formula & symmetry & system & method & remark & result \\
\hline
gaseous InCl3(NH3)⁻ & - & doublet, anion of: amminetrichloroindium & ωB97X-D3(BJ) & - & zero-point energy 1.107 eV; lowest harmonic wavenumber 51 cm-1; highest harmonic wavenumber 3649 cm-1 \\
Sc/Sb-substituted TiO2 with the α-PbO2 crystal structure (2 Ti-site Sc and 2 Ti-site Sb per 8 f.u.) & - & lowest-energy configuration found, relaxed to zero stress, space group C2/c & HSE06 on r²SCAN+rVV10 geometries & not checked against measurements; the α-PbO2-type cell is partly reconstructed; the α-PbO2-type cell's phonons weren't tested & calculated band gap 4.5 eV \\
hydroxylated α-Al2O3(0001), with 15.3 bridging OH per nm² & - & surface O atom (bonded to H and 2 Al, and to Hf of the adsorbate; donating 2 H bonds to O; 0.1 Å above the adsorbate-free surface's top heavy atom; one of 2 alike) beside the adsorbed product of the step O-H* + Hf(NEt2)4 → O-Hf(NEt2)3* + HNEt2, coverage 0.73 per nm² & r²SCAN ΔSCF on r²SCAN+rVV10 geometries & its lab check passed, but had no case like this; the product may have lower forms & core-level O 1s binding energy (from the vacuum level of the adsorbate-free surface, calibrated to one measured line) 535.70 eV; core-level O 1s binding-energy shift (relative to the substrate's own line) 1.46 eV; initial-state part of the O 1s shift (relative to the substrate's own line) 1.10 eV; final-state (screening) part of the O 1s shift (relative to the substrate's own line) 0.36 eV \\
c-In2O3 & - & H-Zn pair (H_{i}–Zn_{In}), charge +1, spin 1/2, on the In site with 6 O at a mean 2.19 Å, about C1 symmetry, nucleus: H with 1 O at 0.98 Å, part of the defect, 5.14 Å from the atom with the most spin & r²SCAN on HSE06 geometries & - & isotropic ¹H hyperfine coupling a -0.10 MHz; axial ¹H hyperfine coupling b (A∥ = a + 2b) 0.49 MHz; net spin on the atom (in its Voronoi cell) 0.000 electrons \\
Cl_Si substitutional defect at the coincidence-site interface of tetragonal-phase MoSi2(110) and Ti-terminated TiN(111) & - & A = 0.71 nm² per solute, coincidence lattice of 4:9 surface meshes, azimuthal rotation 0.1°, TiN strained by 0.9% and 0.6% & r²SCAN & not checked against measurements; an idealized interface, with no sites tried inside the TiN; the conductor would break within itself first & free-surface segregation energy from a substitutional site in bulk MoSi2 (negative if bound) (solute on the MoSi2 fracture surface) -5.04 eV \\
(B, Gd)-codoped w-AlN with B on 16.7% and Gd on 16.7% of cation sites & - & cell and ions relaxed to zero stress, single Al32B8Gd8N48 SQS cell & r²SCAN & not checked against measurements & lattice constant a 3.233 Å; lattice constant c 4.901 Å \\
(OH + H)/Si(100)-(2×1) (one pair per dimer, all OH on one side of the row) & - & O atom (in CH2O2; bonded to C, and to Si of the surface) of reacted HCOOH (inserted into a surface Si-Si bond), adsorbed at an areal density of 0.85/nm² & PBEsol ΔSCF on r²SCAN+rVV10 geometries & other products may be lower & core-level O 1s binding energy (from the vacuum level of the adsorbate-free surface, calibrated to one measured line) 536.31 eV \\
clean molybdenum (110) surface & - & reaction HfCl4 → HfCl3* + Cl* at a full inhibitor layer of 3-hexyne (bound by hexyne → C6H9* + ½ H2; 3.3 per nm²), less one molecule per cell,, simulation cell cross-section 1.54 nm² & r²SCAN+rVV10 & not checked against measurements; the top may be a constrained point on the way into the layer & transition-state energy (relative to the separated reactants) -0.35 eV; shift of the transition-state energy by the inhibitor (inhibited less uninhibited surface, each at its best site) 2.83 eV \\
cyclo[C(C(CH2)2)CCHC(CH3)CHCH]* → cyclo[C(C(CH)(CH2))CCHC(CH3)CHCH]* + H* on Ru(10-15) & - & - & optB88-vdW//rev-vdW-DF2 & not checked against measurements & reaction energy (each species adsorbed separately) -0.36 eV \\
elementary step Ir(CH2CHCH2)(CO)3* + O* → Ir(CH2CCH2)(CO)3* + OH* on Ir(111) & - & - & harmonic transition-state theory on r²SCAN+rVV10//rev-vdW-DF2 & the same calculation in rev-vdW-DF2 missed its lab check on barriers; the barrier may be far too high, as the path may not begin at the reactant's lowest pose & log10 of the backward rate constant in s⁻¹ (300 °C, per site at unit coverages) -1.2 \\
4H-SiC & P63mc, no. 186 & O-F pair (O_{i}–F_{i}), 4H polytype, charge +1, Cs symmetry, local vibrational mode: the only one, mainly a stretch of C-O & r²SCAN & - & harmonic wavenumber 1172 cm-1; harmonic wavenumber (¹⁸O in place of ¹⁶O at the defect's O) 1144 cm-1; harmonic wavenumber (¹³C in place of ¹²C at a C 1.39 Å from the defect's O) 1149 cm-1 \\
the reaction 16/3 RuAl(s) + Ru(Me-amd)2(CO)2(g) → 2/3 Al2O3(s) + 4 AlN(s) + 19/3 Ru(s) + 11/2 C(s) + 9/2 CH4(g) & - & Me-amd: N,N'-dimethylacetamidinate & optB88-vdW//rev-vdW-DF2 & this method missed its lab check, putting depositions too far uphill & electronic reaction energy -17.00 eV; reaction free energy with each gas at 1 bar (200 °C) -18.24 eV; reaction free energy with each gas at 1 bar (300 °C) -18.42 eV; reaction free energy with each gas at 1 bar (400 °C) -18.58 eV \\
amorphous InGaZnO4 (a-InGaZnO4) & - & O atom (bonded to 2 In, 1 Ga and 1 Zn; 3.11 Å from the defect) at an O vacancy holding one H (charge +1; as H on metal; the missing O was bonded to 1 In and 3 Ga; nearest metals Ga at 2.0 Å, Ga at 2.3 Å, Ga at 2.4 Å, In at 2.5 Å and Ga at 3.7 Å) & r²SCAN & such values missed their lab check; a learned potential made the glass & quadrupole coupling C_Q of ¹⁷O 2.81 MHz; field-gradient asymmetry η 0.45 \\
CaNi2Si & P63/mmc & r2SCAN structure & HSE & - & ballistic conductance per area (across the (0001) plane) 0.353 ×10¹⁵ S/m²; ballistic conductance per area (across the (10-10) plane) 0.866 ×10¹⁵ S/m²; ballistic conductance per area (across the (11-20) plane) 0.858 ×10¹⁵ S/m²; ballistic conductance per area (across the (10-11) plane) 0.827 ×10¹⁵ S/m² \\
monoclinic HfO2 & P21/c & interstitial C, net spin 0 μB at charge +4 and 1 μB at charge +3, in a metastable form at charge +3 & r²SCAN & one charge is never the lowest (negative U); such energies were too low in their lab check & vertical photoionization energy (electron release from charge +3) 2.03 eV \\
(0001) face of β-Si3N4 with 6.0 × 10¹⁴ NH2/cm² and 6.0 × 10¹⁴ NH/cm² & - & recoil ejection of Si(NH2) from the surface, individual trajectory after a 22.62 eV surface-normal kick toward the vacuum on Si(NH2) as a whole, linked to the slab by 3 Si–N bonds, its Si located 2.27 Å below the uppermost atom, 1.50 nm² cell at 0 K & r²SCAN molecular dynamics & - & force pulling the Si(NH2) back (at 5.4 fs) 7.45 eV/Å; force pulling the Si(NH2) back (at 10.84 fs) 9.39 eV/Å; force pulling the Si(NH2) back (at 17.65 fs) 8.65 eV/Å; force pulling the Si(NH2) back (at 25.56 fs) 4.81 eV/Å; force pulling the Si(NH2) back (at 35.01 fs) 3.54 eV/Å; force pulling the Si(NH2) back (at 45.03 fs) 2.35 eV/Å \\